DFT results

Q: What does r²SCANh give for a neutral Cu-on-Na antisite (13-fold site) in Na2Cu4S3 [C2/m] (36-atom cell) (remark: doubtful)?
A: The calculated widest gap near the Fermi level is 0.371 eV and the calculated gap between filled and empty levels is 0.371 eV.